Calculated properties

Task: estimate the HSE06 ΔSCF on r²SCAN geometries result for the (Li_i + Zn_Ga) complex in beta-gallium sesquioxide [C2/m, no. 12] (charge 0, on the Ga site with 6 O at 1.94 to 2.07 Å, atom: O with 2 Ga at 1.81 Å and 1 Zn at 1.91 Å, 1.9 Å from the defect) (remark: such values missed their lab check).
Answer: ΔEB(O 1s) relative to the same site in the perfect lattice -0.42 eV and O 1s core-level binding energy shift relative to the average over O sites in the perfect crystal -0.29 eV

Q: What does rev-vdW-DF2//r²SCAN+rVV10 give for the etch step *AlF + *O + HF(g) + HF(g) → *AlF-F + *O-H + HF(g) (HF splitting its H-F bond over AlF and O, with a second HF as the proton's relay) on amorphous Al2O3 with 7.2 × 10¹⁴ F atoms/cm² (site with one Al atom bonded in the initial state to F at 1.78 Å and to O at 1.80, 1.88, 1.88 and 1.88 Å, surface supercell of 1.11 nm²) (remark: not checked against measurements; a better way to the gas may need less; one patch of a glass that a learned potential made; one site of one small amorphous model; the surface is metastable, as it has a lower form)?
A: The desorption energy E_des of the volatile product is 0.81 eV.

Task: estimate the result of a mean-field microkinetic model on rev-vdW-DF2 (worse than guessing on published processes) for thermal RuSi ALD with RuH2(PF3)4 in the first half-cycle and Si2H6 in the second on the Ru/Si-terminated RuSi(110) substrate (CsCl structure type) (doses: 10 Pa for 2 s then 100 Pa for 10 s, with 5 s purges) (remark: this model missed its lab check; growth from the precursor alone may be false; unlimited, CVD-like growth from an endless supply of gas, off the film's composition, with solid SiP favoured; the precursor alone deposits more if its residues can form a compound; not yet steady).
Answer: net growth per cycle (GPC) of Ru at 300 °C 0.43 atoms/nm² and net growth per cycle (GPC) of Si at 300 °C 0.64 atoms/nm²

Task: estimate the HSE06-D3(BJ)//r²SCAN+rVV10 with a ωB97M-V cluster correction result for the reaction O-H* + Si2Cl6 → O-Si(SiCl3)Cl2* + HCl (first ligand exchange; SiCl3 = trichlorosilyl) on dried amorphous SiO2, with strained, exposed Si and 1.4 free OH per nm² (1.45 nm² cell) (remark: not checked against measurements; may bind too strongly, as part of the slab is held; one patch of a glass that a learned potential made).
Answer: binding energy of the reactant to the surface (negative if bound) -0.94 eV

Q: What does r2SCAN meta-GGA give for the (In_Si + Ga_Si) complex in elemental silicon (N↑ − N↓ equivalent to 1 μB at q = -1 and 0 μB at q = -2) (remark: the pair isn't bound at some charges; one charge would lose its carrier to a band; such barriers missed their lab check, and real ones can be far lower)?
A: The electron capture barrier Eb (classical, CCD, initial charge state q = -1) is 0.10 eV, the ΔEb for e⁻ capture (Marcus), initial charge state -1 is 0.10 eV and the activation barrier for capture of a hole at charge -2, Marcus model is 0.89 eV.

Q: What does B3LYP-D4/C-PCM give for the second transition state in the aqueous cleavage of the Si-O bond of Si(OH)3-OSi(OH)3 (a cluster model of SiO2) by H3PO4 (6 further explicit waters, etchant at 1 mol/L, associative path; at this point: Si-O breaks and H transfer)?
A: The distance between the central Si and the leaving O is 1.945 Å and the magnitude of the unstable-mode frequency is 685 cm-1.

Q: What does r²SCAN+rVV10 give for the reaction Zn-O + H2O → Zn-OH + H-O of one molecule with one Zn-O bond in ZnSnO3 (amorphous) (a single bond of length 2.01 Å selected for low TS energy, target Zn bound to 4 O, departing O bound to 2 Sn plus 1 Zn at 98° and 132° from the bond) (remark: this method missed its lab check on reaction energies; a learned potential made the glass; other bonds change too; the search is unsure in glasses with a metal; includes a lasting rearrangement of the glass)?
A: The reaction free energy (25 °C, 1 bar of each gas) is 0.29 eV, the reaction free energy (400 °C, 1 bar of each gas) is 0.93 eV and the reaction free energy (900 °C, 1 bar of each gas) is 1.75 eV.

Q: What does optB88-vdW//rev-vdW-DF2 give for MoOCl3 adsorbed on Mo(110) precovered with 14.3 Zn per nm² (1.12 nm² cell) (remark: the same calculation in rev-vdW-DF2 missed its lab check on clean surfaces; an adsorbed state may be short-lived; it may split as it lands)?
A: The E_ads − E_ads(clean surface), positive if weaker is 3.38 eV.

Task: estimate the DFT (PBEsol) result for the band of the N-H stretch of hydrogen-bonded NH2 bonded to Si (the higher in wavenumber of 2 such; one mode per cell) at the reacting site before the step N-H* + N-Hf(NH2)3* → (N)2Hf(NH2)2* + NH3 (earlier: HfCl4 binds at N-H and loses Cl as HCl, then NH3 replaces the grafted group's Cl with NH2, releasing HCl (three times)) on β-Si3N4(0001) functionalized with NH2 at 6.0/nm² and NH at 6.0/nm² (1.5 nm² supercell) (remark: such values missed their lab check in r2SCAN+rVV10).
Answer: band position (harmonic approximation) 3151 cm-1

Task: estimate the DD-r²SCAN result for F_As in gallium monoarsenide (N↑ − N↓ equivalent to 1 μB at q = +1 and 0 μB at q = 0) (remark: one charge is never the lowest (negative U); it has rearranged away from the named sites; one vibration describes it poorly; such barriers missed their lab check, and real ones can be far lower).
Answer: electron capture barrier Eb (classical, CCD, initial charge state q = +1) 0.06 eV and height of the crossing point above the initial-state minimum in the configuration coordinate diagram, hole capture at q = 0 0.11 eV

Task: estimate the rev-vdW-DF2 result for Ga in place of one Si atom 3.3 Å below the Ni/Si-terminated NiSi(010) surface (axes b < a < c).
Answer: signed vertical distance of Ga above the clean slab's top atoms -3.27 Å, off-site displacement of Ga 0.07 Å, nearest-neighbor Ga–Ni distance 2.36 Å, nearest-neighbor Ga–Si distance 2.71 Å, Bader effective charge of Ga 0.40 e and maximum displacement of the host atoms 0.14 Å

Q: What does r²SCAN with semicore states give for a Ga atom (bonded to 5 O at 1.91 to 2.06 Å) in a-Ga-Zn-O (cation ratio Ga:Zn = 5:1) (melt-quench model no. 4, without defects) (remark: such values missed their lab check; a learned potential made the glass)?
A: The ⁷¹Ga QCC (C_Q) is -6.2 MHz.

Task: estimate the r²SCAN molecular dynamics result for a recoiling O atom in Si2N2O (sinoite structure, axes c < b < a, bonded to 2 Si, 200-atom cell at 0 K, kicked about 3° off [001], 79° from pointing at a bonded neighbour, on a line that passes 0.2 Å from the O atom 4.8 Å ahead, one trajectory after a recoil of 17.2 eV) (remark: may be off, as a trajectory didn't conserve energy well).
Answer: potential energy relative to the perfect crystal at 3.12 fs 0.57 eV, potential energy relative to the perfect crystal at 3.91 fs 0.88 eV, potential energy relative to the perfect crystal at 5.48 fs 1.74 eV, potential energy relative to the perfect crystal at 8.71 fs 4.51 eV, potential energy relative to the perfect crystal at 12.22 fs 7.89 eV and potential energy relative to the perfect crystal at 18.81 fs 10.84 eV

Task: estimate the DD-RSH-CAM result for Fe_Zr in ordered PbZr0.5Ti0.5O3 [R3m, no. 160] (remark: less sure for a partly filled d or f shell; this method missed its lab check).
Answer: (2+/-) CTL above the VBM 0.49 eV, (2+/-) CTL below the CBM 3.93 eV, (-/2-) CTL above the VBM 3.01 eV and (-/2-) CTL below the CBM 1.41 eV

Task: estimate the r2SCAN meta-GGA result for Ni on Si's site at the C core of the Frank partial of vacancy type in SiC [P63mc] (4H polytype, Burgers vector 1/4[0001], line along ⟨11-20⟩, fault plane (0001), lowest core structure found, one defect per 12.3 Å of line).
Answer: nearest-neighbour distance of Ni in the bulk, charge state -1 1.97 Å, Löwdin partial charge of Ni in the bulk for the -1 charge state 1.12 e and m_Hirshfeld(Ni) in the bulk, q = -1 1.58 μB

Q: What does HSE06 hybrid DFT give for the (Li_Ga + Ge_Ga) complex in gallium mononitride (most stable configuration of each charge state) (remark: not checked against measurements)?
A: The relaxation volume at charge +1, Fermi level at the top of the valence band is 2.5 Å3, the relaxation volume for q = +1, EF at the CBM is 8.6 Å3, the dΔE_f/dε for (001) in-plane biaxial strain (positive in tension), q = +1, εF = 0 at the VBM is -97 meV/%, the lowest slope of formation energy vs. tensile strain among defect orientations, uniaxial stress along [100], charge +1, Fermi level at the valence band maximum is -50 meV/% and the strain coefficient of the formation energy (tension positive) for uniaxial loading along [100] with free lateral relaxation, most positive over orientations, charge +1, Fermi level at EV is -10 meV/%.

Q: What does HSE06 on r²SCAN+rVV10 geometries give for P-doped wurtzite Al0.67Sc0.33N (2.08% anion substitution) (zero stress, one Al32Sc16PN47 SQS supercell, coherent switching path through the planar layered-hexagonal structure)?
A: The calculated Eg (at the transition state) is 2.41 eV.

Q: What does HSE06 on r²SCAN geometries give for an O atom (bonded to 1 In and 3 Zn; 3.71 Å from the defect) at interstitial H (charge +1; as a hydroxyl; nearest metals Zn at 2.2 Å, Zn at 2.4 Å, Zn at 2.4 Å, Zn at 2.7 Å and In at 2.7 Å) in a-In-Zn-O (cation ratio In:Zn = 1:5) (remark: such values missed their lab check; a learned potential made the glass; includes a lasting rearrangement of the glass)?
A: The nuclear quadrupole coupling constant C_Q of ¹⁷O is 2.61 MHz.

Task: estimate the ωB97M-V/SMD//B3LYP-D4 with no outer waters result for the aqueous conversion of [Au(C2HO4)(H2O)3]²⁺ (square planar, singlet, ligand bound by 1 carboxyl O, protonated at carboxyl O) to [Au(C2HO4)(H2O)2]²⁺ (square planar, singlet, ligand bound by 2 carboxyl O, protonated at carboxyl O) (balanced by liquid water; ligand, in any protonation state: oxalate) (remark: not checked against measurements).
Answer: standard Gibbs free energy change at 25 °C -6.3 kJ mol⁻¹

Task: estimate the r2SCAN meta-GGA result for the (S_O + Ca_Hf) complex in monoclinic hafnium(IV) oxide [P21/c, no. 14] (charge +4, at a 3-fold site of O, C1 symmetry, local vibrational mode: the highest of 3, mainly a stretch of O-S) (remark: the structure may be metastable in r2SCAN).
Answer: normalized kinetic energy distribution (KED) weight in the mode for a neighboring O atom 1.55 Å away from the defect's S 0.53, kinetic energy distribution (KED) fraction for the S atom in the defect 0.34, mode kinetic energy fraction on O at 1.57 Å from the defect S atom (higher value of 2 such neighbors) 0.06 and kinetic energy distribution (KED) fraction for the more weakly contributing of 2 O atoms located 1.57 Å from the defect S 0.02

Q: What does DFT (PBEsol) give for the band of the Ge-N stretch of N bonded to two C and Ge (one mode per cell) at the reacting site after the step SiMe3(NMe2) → SiMe3* + NMe2* on unpassivated Ge(100) reconstructed into asymmetric dimers with p(2×2) periodicity (1.3 nm² supercell) (remark: the product may have lower forms)?
A: The band position (harmonic approximation) is 532 cm-1.

Q: What does r2SCAN meta-GGA give for an In atom (bonded to 6 O; 2.56 Å from the defect) at interstitial H (charge +1; as a hydroxyl; nearest metals Zn at 2.2 Å, In at 2.4 Å, In at 2.6 Å, Ga at 2.6 Å and In at 2.9 Å) in amorphous 3:1:1 indium-gallium-zinc oxide (remark: not checked against measurements; a learned potential made the glass; without the cell's charged background, about 0.2 eV higher per unit of positive charge; with the core hole its sign may differ)?
A: The In 1s binding energy shift in the initial-state approximation, relative to the In mean in the pristine film is 0.12 eV and the initial-state ΔBE(In 1s) vs. the same atom without the defect is 0.41 eV.

Task: estimate the harmonic transition-state theory on rev-vdW-DF2 result for the reaction CH2CHC* → CHCHC* + H* on Si-terminated Mo5Si3(110) (remark: this method missed its lab check on barriers).
Answer: log10 of the rate constant of the forward reaction in s⁻¹ at 200 °C 0.1, log10 of the rate constant of the forward reaction in s⁻¹ at 300 °C 2.4, log10 of the rate constant of the forward reaction in s⁻¹ at 400 °C 4.0 and log₁₀(k_−1/s⁻¹), reverse step, per site with θ = 1 for each reacting adsorbate, T = 300 °C 3.4

Q: What does PBEsol on r²SCAN geometries give for an extra Be atom in fluorosilicate glass (SiOF) with 7% F (charge +1, Fermi level at mid-gap, mean over cells' lowest sites) (remark: not checked against measurements; the glass is a bond-switching model)?
A: The insertion energy relative to bulk Be is 1.89 eV and the incorporation energy relative to an isolated Be atom is -2.10 eV.